According to PBEsol+SOC, CdSe in Fm-3m has a N(E) within ~0.4 eV of E_F of 0.356 states/eV per atom and a highest Γ-point phonon frequency of the simulation cell of 158.2 cm-1.
At the LDA level, HfGaSb in P4/nmm shows a N(E) within ~0.4 eV of E_F of 0.726 states/eV per atom.
At the PBEsol level, TiNbPd4 in Cmmm shows a N(E) within ~0.4 eV of E_F of 0.546 states/eV per atom and a highest Γ-point phonon frequency of the simulation cell of 237.6 cm-1.
At the MVS level, monoclinic ordered NbS1.25Se0.75 in #8 shows a N(E) within ~0.4 eV of E_F of 0.638 states/eV per atom.
At the r2SCAN level, orthorhombic SrCu3S4 in #65 shows a N(E) within ~0.4 eV of E_F of 0.301 states/eV per atom and a highest Γ-point phonon frequency of the simulation cell of 355.2 cm-1.
According to BEEF-vdW, monoclinic Ti2Bi5O12 in #12 has a N(E) within ~0.4 eV of E_F of 0.282 states/eV per atom.
According to LDA, triclinic Sc8CoIr in #2 has a N(E) within ~0.4 eV of E_F of 1.210 states/eV per atom.
According to HSE06, orthorhombic ordered ScAl0.5Ga0.5 in #38 has a N(E) within ~0.4 eV of E_F of 0.667 states/eV per atom and a highest Γ-point phonon frequency of the simulation cell of 336.3 cm-1.
According to AM05, Sr2RuCdO6 in C2/m has a N(E) within ~0.4 eV of E_F of 0.413 states/eV per atom, a spin polarisation of the electronic states near the Fermi level of 68.82 % and a largest single-site spin moment (m_max) of 1.248 μ_B.
According to LDA, La4Pt3O8 in I4/mmm has a N(E) within ~0.4 eV of E_F of 0.166 states/eV per atom.
At the HSE06 level, orthorhombic PdAu3 in #69 shows a N(E) within ~0.4 eV of E_F of 0.239 states/eV per atom.
At the HSE06 level, monoclinic CaLa2Ni2 in #10 shows a N(E) within ~0.4 eV of E_F of 0.698 states/eV per atom.
At the r2SCAN level, pyrite-type platinum diantimonide in #205 (ε_biax = -0.75% in the (001) plane) shows a N(E) within ~0.4 eV of E_F of 0.133 states/eV per atom, a strain-induced change in total energy of 2.202 meV per atom and a direction-averaged in-plane stress σ_ip (positive for tension) of -2.114 GPa.
According to HSE06, tetragonal La4Ni3O8 (La438) in #139 has a N(E) within ~0.4 eV of E_F of 0.046 states/eV per atom, a spin polarisation of the electronic states near the Fermi level of 96.22 % and a largest single-site spin moment (m_max) of 0.762 μ_B.
At the HSE06 level, cubic Mn6Zn2CN in #225 shows a N(E) within ~0.4 eV of E_F of 0.183 states/eV per atom, a spin polarisation of the electronic states near the Fermi level of -10.54 %, a largest single-site spin moment (m_max) of 3.715 μ_B and a ΔH_mix relative to Mn3ZnC (Pm-3m) and Mn3ZnN (Pm-3m) of -31.95 meV per atom.
According to r2SCAN, orthorhombic Sc6Ir3NiPd2 in #65 has a N(E) within ~0.4 eV of E_F of 0.505 states/eV per atom, a highest Γ-point phonon frequency of the simulation cell of 319.0 cm-1 and a ΔH_mix relative to Sc2IrPd (P4/mmm) and Sc2IrNi (P4/mmm) of 6.736 meV per atom.